Simulation summary

r2SCAN+D3(BJ) gives rhombohedral MgCaSbI in R-3m, rhombohedral an orientationally averaged effective hole mass (harmonic average) of 0.454 m0.
r2SCAN predicts that an isolated sheet of monoclinic ordered Sn0.5Ge0.5S0.5Te0.5 in Pm, monoclinic (1L) has an orientationally averaged effective hole mass (harmonic average) of 0.152 m0.
PBEsol gives monoclinic ordered Zn0.75Cd0.25SiAs2 in C2, monoclinic an orientationally averaged effective hole mass (harmonic average) of 0.148 m0 and an E_mix (ref. ZnSiAs2 and CdSiAs2, both I-42d) of 7.971 meV/atom.
PBEsol gives rhombohedral ZrAg3NaSe3S in R3m, rhombohedral an orientationally averaged effective hole mass (harmonic average) of 0.618 m0, a VRH shear modulus G of 11.55 GPa, a polycrystalline Young's modulus (Hill) of 31.30 GPa, a frequency of the highest optical mode at Γ in the computed cell of 374.9 cm^-1, an E_mix (ref. NaAg3ZrSe4 and NaAg3ZrS4, both P-43m) of -2.620 meV/atom and a Poisson's ratio (Hill) of 0.355.